First-principles data

At the HSE06 hybrid DFT level, a neutral Zn-on-As antisite in Pt5ZnAs (space group P4/mmm) (28-atom cell) shows a density of states within about 0.4 eV of the Fermi level of 0.470 states/eV per atom.
According to HSE06 hybrid DFT, neutral V_Pd in monoclinic PdBaSb2 (space group P21/m) (supercell size: 32 atoms) has a density of states within about 0.4 eV of the Fermi level of 0.331 states/eV per atom.
At the ωB97X level, neutral S_Pb (site 3 of 3) in monoclinic Zn2Pb3S5 (space group Cm) (supercell size: 30 atoms) shows a calculated widest gap near the Fermi level of 5.869 eV and a calculated gap between filled and empty levels of 5.869 eV.
At the r2SCAN meta-GGA level, Se substituting for Br in Cs2SnBr2Cl4 (space group I4/mmm) (1 in 8) shows a net spin moment of the cell of 1 μB and a largest spin moment on one atom of 0.518 μB.
At the TASK level, monoclinic MgCa4SrO6 (space group C2/m) shows a calculated band gap of 5.41 eV.
According to DFT (PBEsol), the (110) surface of Co2CuAl3 (space group P4/mmm) (6.0 Å film) has a surface energy of 2.06 J/m².
According to HSE06 hybrid DFT, SnAu2SbBi2 (space group Cm) has a calculated band gap of 0.00 eV.
According to r2SCAN meta-GGA, neutral Ca_Pt in tetragonal PtRuCaSi2 (space group I-4m2) (supercell size: 25 atoms) has a density of states within about 0.4 eV of the Fermi level of 0.432 states/eV per atom.
According to r2SCAN meta-GGA, orthorhombic GaTi2 (space group Cmcm) has a density of states within about 0.2 eV of the Fermi level of 0.859 states/eV per atom.
At the DFT-LDA level, monoclinic HgAg2SiSe2Te2 (space group C2) shows a calculated band gap of 0.36 eV.
According to MS-PBEl, rhombohedral BiTi4Sb3 (space group R3) (remark: doubtful: it includes the strain energy of another functional's geometry) has an energy of formation of -0.47 eV per atom.
According to DFT (PBEsol), Au_Si in sinoite (Si2N2O) (on 1 of 16 sublattice sites) has a substitution energy of 9.97 eV.
At the DFT-LDA level, a nanosheet of orthorhombic BiCu (space group Pmma) (number of layers: 1) shows a cleavage energy of 0.33 J/m².
At the r2SCAN meta-GGA level, tetragonal Sn12Ag2SrBa (space group I4/mmm) shows a volume of 30.2 Å³ per atom.
At the DFT (PBEsol) level, Co3RhAs4P4 (space group P1) shows an energy of formation of -0.56 eV per atom.
According to r2SCAN meta-GGA, tetragonal Cd3SnSe4 (space group I-42m) has an energy of formation of -0.57 eV per atom.
According to HISS, a sheet of MgGa2Te4 (space group R-3m) (1 layer) has an ionization potential of 5.14 eV.
According to HSE06 hybrid DFT, the (010) monoclinic CoPTe surface (space group P21/c) (slab thickness = 11.5 Å) has a calculated smallest direct gap of 0.453 eV.
According to MS1, the (100) tetragonal Sn4PbS5 surface (space group I4) (slab thickness = 18.3 Å) (remark: doubtful: it includes the strain energy of another functional's geometry) has a surface energy of -0.01 J/m².
At the DFT (PBEsol) level, neutral Vac_Co in cubic GaCoFeV (space group F-43m) (supercell size: 32 atoms) shows a density of states within about 0.4 eV of the Fermi level of 0.805 states/eV per atom, a spin polarisation near the Fermi level of 30.67 %, a net spin moment of the cell of 4.906 μB and a largest spin moment on one atom of 0.659 μB.
According to DFT (PBEsol), neutral V_Cs (11-fold site) in orthorhombic Cs2Sb (space group Pnma) (supercell size: 48 atoms) (remark: doubtful: the result may have an error that comes from the set-up or the analysis) has a largest spin moment on one atom of 0.027 μB.
At the r2SCAN meta-GGA level, the (110) tetragonal AgNiMg2 surface (space group P4/mmm) (slab thickness = 10.8 Å) shows a calculated band gap of 0.00 eV.
According to r2SCAN meta-GGA, Ru substituting for Rh in Ca2LaRh (space group Cmcm) (1 in 6) has a density of states within about 0.4 eV of the Fermi level of 0.709 states/eV per atom.
According to r2SCAN meta-GGA, the (10-10) surface of CsH (space group P63/mmc) (11.2 Å film) (remark: doubtful) has a calculated band gap of 2.12 eV. Measurements on CsH (Fm-3m) find a band gap of 4.4 eV (at zero pressure).
According to r2SCAN+D3(BJ)+SOC, the (110) cubic Cu2YMg surface (space group Fm-3m) (slab thickness = 9.3 Å) has a density of states within about 0.2 eV of the Fermi level of 0.710 states/eV per atom.
At the HSE06 hybrid DFT level, Mg_In in hexagonal InPd2Sb (space group P-6m2) (on 1 of 8 sublattice sites) shows a density of states within about 0.4 eV of the Fermi level of 0.395 states/eV per atom.
According to PET-MAD-S 1.6 (machine-learned potential), monoclinic Cd6SSe4Te (space group C2) has a lowest optical phonon at the zone centre (negative if imaginary) of 39.08 cm⁻¹.
At the r2SCAN+rVV10 level, P_Se (next to 3 Mo) in monoclinic MoNbS3Se (space group Cm) (on 1 of 6 sublattice sites) shows a substitution energy of 1.43 eV.
At the HISS level, orthorhombic In3AgNi2 (space group Cmmm) shows a density of states within about 0.4 eV of the Fermi level of 0.290 states/eV per atom.
At the PBEsol+DMFT level, neutral Mn_Zn in triclinic MnZnSiO5 (space group P-1) (supercell size: 32 atoms) (remark: not the ground state) shows a largest lasting moment of a d shell in the paramagnet of 4.803 μB and a largest instantaneous moment of a d shell of 4.822 μB.
At the SevenNet-l3i5 (machine-learned potential) level, Ru_Co in C15 Co2Nb (on 1 of 16 sublattice sites) shows a substitution energy of 0.07 eV.
At the MACE-MPA-0 (machine-learned potential) level, neutral Zn_Ca in tetragonal Zn4AgCa2Ge3 (space group P-4m2) (30-atom supercell, referenced to the pure elements) shows a defect formation energy of 2.67 eV.